DFT results

monoclinic zirconium dioxide (No. 14), nickel-for-zirconium substitution (Ni_Zr), charge -2, spin 1, about C1 symmetry, nucleus: O with 3 Zr at 2.10 to 2.22 Å and 1 Ni at 2.27 Å, 2.27 Å from the atom with the most spin by HSE06 -> net p spin on the atom (in its PAW sphere) 0.021 electrons
α-aluminum oxide (No. 167), fluorine-for-oxygen substitution neighboring an yttrium-for-aluminum substitution (F_O–Y_Al), charge 0, spin 1/2, about C1 symmetry, nucleus: O with 3 Al at 1.77 to 1.91 Å and 1 Y at 2.22 Å, 2.22 Å from the atom with the most spin by HSE06 (remark: this charge is never the stable one) -> net p spin on the atom (in its PAW sphere) 0.030 electrons
m-hafnia, nitrogen-for-oxygen substitution neighboring a titanium-for-hafnium substitution (N_O–Ti_Hf), charge +2, spin 1/2, on the O site with 3 Hf at a mean 2.08 Å, about C1 symmetry, nucleus: N with 1 O at 1.37 Å, 1 Ti at 2.01 Å and 1 Hf at 2.34 Å, part of the defect and with the most spin by HSE06 -> net p spin on the atom (in its PAW sphere) 0.540 electrons
aluminum nitride, zinc-for-aluminum substitution neighboring a vacant aluminum site (Zn_Al–Vac_Al), charge 0, spin 1, about Cs symmetry, nucleus: N with 2 Al at 1.85 Å and 1 Zn at 1.98 Å, 3.51 Å from the atom with the most spin by HSE06 (remark: the ground state is unsure; may be spin-contaminated) -> net p spin on the atom (in its PAW sphere) -0.485 electrons